low-density amorphous InGaZnO4 (5.53 g/cm³), In atom (bonded to 5 O at 2.01 to 2.32 Å), quenched sample no. 4, free of defects by r2SCAN with semicore states (remark: such values missed their lab check, which had only other elements; a learned potential made the glass; the sign means little, as η is near 1) -> indium-115 quadrupolar coupling C_Q 304 MHz